Simulation summary

zincblende ZnSe, uniaxial strain ∥ [111]: +2%
functional: B3PW91
calculated bandgap energy: 2.4 eV
experiment: unstrained ZnSe (F-43m): band gap = 2.71 eV (298 K)

orthorhombic Nb₂ZrMoO₈ (Pmm2, No. 25)
functional: PW91
calculated bandgap energy: 0.0 eV

monoclinic Ge₃Si₃N₈ (C2, No. 5), uniaxial strain ∥ [001]: -3%
functional: HSE06@PBE
calculated bandgap energy: 4.3 eV

monoclinic TiWO₅ (Pm, No. 6), pressure: 5 GPa
functional: r2SCAN
calculated bandgap energy: 1.7 eV

monoclinic Y₂ScInN₄ (C2/m, No. 12), uniaxial strain ∥ [001]: +1.2%
functional: r²SCAN0
calculated bandgap energy: 2.9 eV

rhombohedral AuBiAsBr (R3m, No. 160)
functional: r2SCAN
calculated bandgap energy: 0.6 eV

rhombohedral AgCrS₂ (R3m, No. 160), biaxially strained by -4.5% in the (0001) plane
functional: PBE
calculated bandgap energy: 0.3 eV

ZrSeTe, free-standing 2D crystal
functional: r2SCAN
calculated bandgap energy: 0.2 eV

ZrPb3S8, sheet, on the lattice of ZrSn3S8
functional: PBE
remark: doubtful: the gap is so narrow that the bands may be crossed or inverted
calculated bandgap energy: 0.0 eV

rhombohedral CdMgSSe (R3m, No. 160)
functional: HSE06
calculated bandgap energy: 2.9 eV

K2TaVO6 (P4/mmm)
functional: HSE03
calculated bandgap energy: 0.8 eV

trigonal GeSi₂C₃ (P3m1, No. 156), lattice fixed to that of SnSi₂C₃
functional: HSE06+D3(BJ)
calculated bandgap energy: 2.2 eV

tetragonal Sr₂TiSnO₆ (P4/mmm, No. 123), 67% unlike-species pairs, P4/mmm ordering
functional: r²SCAN0
calculated bandgap energy: 5.6 eV

orthorhombic SnTiO₂S (Pmm2, No. 25)
functional: HSE06
calculated bandgap energy: 0.3 eV

MoAl2 (I41/amd), +2% biaxial strain in the (001) plane, other dimensions held
functional: PBEsol
calculated bandgap energy: 0.0 eV
experiment: unstrained MoAl2 (phase not stated): band gap = 0 eV (metallic, no gap)

monoclinic In₃GaAlSb₅ (Cm, No. 8), uniaxial strain ∥ [100]: +1%
functional: PBE
calculated bandgap energy: 0.0 eV

PbSn3O4 (Cm)
functional: PBE0@PBE
calculated bandgap energy: 2.8 eV

delta-Al₃Ni₂ (P-3m1, No. 164), uniaxial strain ∥ [0001]: -0.8%
functional: PBE
calculated bandgap energy: 0.0 eV

orthorhombic Li₃BiAs₂Cl₂ (Fmm2, No. 42), pressure: 3 GPa
functional: MS2
calculated bandgap energy: 0.0 eV

hexagonal GaB₅N₆ (P-62m, No. 189), biaxially strained by -1.6% in the (11-20) plane
functional: HSE06@PBE
calculated bandgap energy: 5.2 eV

tetragonal YSc₂N₃ (I4/mmm, No. 139), biaxially strained by +2.4% in the (001) plane
functional: rev-vdW-DF2
calculated bandgap energy: 0.0 eV

monoclinic Co₂WMoO₈ (P2, No. 3)
functional: r²SCAN+rVV10
calculated bandgap energy: 0.7 eV

tetragonal SnF₄ (I4/mmm, No. 139), biaxially strained by -0.8% in the (001) plane
functional: r²SCAN+D3(BJ)
calculated bandgap energy: 4.1 eV

rhombohedral PbHgTe₂ (R-3m, No. 166), pressure: 4 GPa
functional: WC
calculated bandgap energy: 0.0 eV

tetragonal TiSnS₄ (I-4, No. 82), uniaxial strain ∥ [001]: +3%
functional: GW (G₀W₀@PBE)
calculated bandgap energy: 2.0 eV

orthorhombic FeCoPt₂ (Cmmm, No. 65)
functional: r2SCAN
calculated bandgap energy: 0.0 eV

cubic CsRbHfI₆ (F-43m, No. 216)
functional: PBEsol
calculated bandgap energy: 2.0 eV

orthorhombic In₂B₃N₅ (Fmm2, No. 42)
functional: HSE06@PBE
calculated bandgap energy: 3.0 eV

YMn2Ge2C (P4/mmm), no spin
functional: r2SCAN
calculated bandgap energy: 0.0 eV

rhombohedral SnGeTe₂ (R-3m, No. 166), uniaxial strain ∥ [11-20]: +1%
functional: HSE06@PBE
calculated bandgap energy: 0.4 eV

Cu2AlSb (Pmn21)
functional: LDA
calculated bandgap energy: 0.0 eV

zincblende GaAs
functional: HSE06@PBE
calculated bandgap energy: 0.9 eV
experiment: band gap = 1.4 eV (300 K)